tetradymite-type Sb$_{2}$SeTe$_{2}$, shear strain of +3.6% between the [1$\bar{1}$00] and [0001] directions | rev-vdW-DF2 | energy relative to the unstrained cell: 2.698 meV/atom | shear stress: 0.705 GPa
Al$_{2}$LuYO$_{6}$ in #164 | HSE06+BSE | refractive index at 589 nm with excitons: 1.932